crystal  space group  system  theory  remark  result
Ru(0001) (clean surface)  -  reaction Ru(tmm)(CO)3 → C7H5O3Ru* + H* (by C-H scission; Ru(tmm)(CO)3 = tricarbonyl(trimethylenemethane)ruthenium) at a full inhibitor layer of hexanethiol (bound by HexSH → C6H13S* + ½ H2; 5.7 per nm²), less one molecule per cell,, 1.57 nm² cell  r²SCAN+rVV10  -  reacting C-H distance at the transition state 1.59 Å; reacting H-Ru distance at the transition state 1.65 Å; reacting C-Ru distance at the transition state 2.09 Å
electron-induced heterolytic cleavage CFCl → CCl⁺ + F⁻ in the gas phase  -  -  B2GP-PLYP-D3(BJ)//ωB97X-D3(BJ)  not checked against measurements  thermochemical threshold energy at 0 K 10.37 eV
bare CoSi2(111), ending in a Si-Co-Si trilayer  -  surface Si atom (bonded to 3 Co and 2 Si, and to Zn of the adsorbate; level with the adsorbate-free surface's top heavy atom; one of 3 alike) beside reacted ZnEt2 (split into C2H5Zn (on Co and Si) and C2H5 (on Si)), coverage 0.91 per nm²  RPBE ΔSCF on r²SCAN+rVV10 geometries  its lab check passed, but had no case like this; other products may be lower  core-level Si 2p3/2 binding energy (from the Fermi level, calibrated to one measured line) 98.77 eV; core-level Si 2p3/2 binding-energy shift (relative to the substrate's own line) -0.73 eV
single Ru adatom on Ta(110) with In in a quarter of its top layer  -  -  transition-state theory on PBEsol with r²SCAN+rVV10's prefactor  not checked against measurements; the added element's arrangement is assumed; the prefactor is assumed, and may be tenfold off  rate per path of exchange with a surface atom (25 °C) 3.3e-13 s⁻¹; rate per path of exchange with a surface atom (100 °C) 3.4e-08 s⁻¹; rate per path of exchange with a surface atom (250 °C) 0.018 s⁻¹; rate per path of exchange with a surface atom (400 °C) 26 s⁻¹
amorphous InGaZnO4 (a-InGaZnO4)  -  Zn atom (bonded to 4 O; 3.96 Å from the defect) at an O vacancy (charge +2; the missing O was bonded to 1 In and 2 Zn; nearest metals In at 2.2 Å, Zn at 2.4 Å, Zn at 2.5 Å, Ga at 2.7 Å and Ga at 2.8 Å)  r²SCAN  not checked against measurements; a learned potential made the glass; without the cell's charged background, about 0.2 eV higher per unit of positive charge; with the core hole its sign may differ  initial-state Zn 1s binding-energy shift (relative to its element's mean in the defect-free film) 0.09 eV; initial-state Zn 1s binding-energy shift (relative to the same atom without the defect) 0.03 eV
amorphous mixed oxide of indium, gallium and zinc in the atomic proportions 2:2:1  -  O atom (neighbours Ga at 1.87 Å (which has 5 O), Zn at 1.94 Å (4 O), In at 2.19 Å (6 O)), defect-free, quenched sample 4, 1 eV broadening, energy scale calibrated to ZnO's measured peak  r²SCAN with a full core hole  such values missed their lab check; a learned potential made the glass  onset of the O K-edge absorption (where the cross-section reaches 0.25 Mb) 531.54 eV; centroid of the O K-edge absorption (over 528 to 548 eV) 538.34 eV; peak energy of the O K-edge absorption (1st of 2 peaks) 534.6 eV; peak energy of the O K-edge absorption (2nd of 2 peaks) 538.9 eV
beta-Si3N4  P63/m  vacancy of N, charge +2, spin 1/2, on the N site with 3 Si at a mean 1.73 Å, about Cs symmetry, nucleus: Si with 3 N at 1.68 Å, 3.49 Å from the atom with the most spin  r²SCAN on HSE06 geometries  this charge is never the stable one  net spin on the atom (in its Voronoi cell) 0.203 electrons
Si2Ti  Fddd, no. 70  gold diffusion via vacancies, on Si's site, paired with a vacancy of Si, axes a < b < c  PBEsol on r²SCAN geometries  not checked against measurements  solute-vacancy binding energy (positive if they attract) 0.86 eV
gaseous CoS2  -  name: cobalt disulfide  ωB97X-D3(BJ)  a ground state's spin is unsure  zero-point energy 0.060 eV
the gas-phase dissociative electron attachment e⁻ + Al(iPr) → Al⁻ + iPr  -  -  CCSD(T)//ωB97X-D3(BJ)  not checked against measurements  thermochemical threshold energy at 0 K 2.16 eV
F on O's site in a stack of amorphous HfO2 between Ru(0001) electrodes  -  3.0 Å from the electrode's outer plane at interface 1, in the amorphous HfO2, at a site bonded to 3 Hf + 1 Ru, 10.5×10¹³ per cm²  HSE  one site in one model; the defect moves or rebonds away from this site; includes another atom's leaving its site; includes a wider rearrangement of the stack; run without spin; not checked against measurements  formation energy at the electrode's Fermi level (against F2 molecules and O2 molecules) -0.79 eV
Si2V  P6222, no. 180  silicon on the vanadium site (Si_V)  RPBE + dilute-defect thermodynamics with r²SCAN vibrations  not checked against measurements  log10 of the equilibrium concentration per lattice site at 400 °C (stoichiometric crystal) -21.6; log10 of the equilibrium concentration per lattice site at 400 °C (0.2 at.% excess Si) -5.5; log10 of the equilibrium concentration per lattice site at 400 °C (0.2 at.% excess V) -32.6
electron-impact fragmentation of WF5(NCO) gas into the positive ion WF5⁺ and the negative ion NCO⁻  -  -  B2GP-PLYP-D3(BJ)//ωB97X-D3(BJ)  not checked against measurements  thermochemical threshold energy at 0 K 9.35 eV
atomic S adsorbed on fluorinated monoclinic HfO2(-111), with 18.3 F per nm²  -  coverage 0.76 per nm²  RPBE-D3//r²SCAN+rVV10  not checked against measurements; the surface is metastable, as it has a lower form; a bond of the surface opens  adsorption energy (negative if bound) -1.62 eV
the gas-phase reaction WF6 → WF5 + F  -  -  a collision-limit estimate on CCSD(T)//PBE0-D3(BJ) with Lindemann falloff  not checked against measurements  log10 of an upper bound on the rate constant in s⁻¹ (300 °C, in 100 Pa of N2) -25.7
diffusion of the pair of substitutional Cu and a vacancy on N sites along the Σ5 (310)[001] symmetric tilt grain boundary in rock-salt TiN  -  -  RPBE  not checked against measurements  segregation energy from the same defect in bulk TiN (negative if bound) -4.10 eV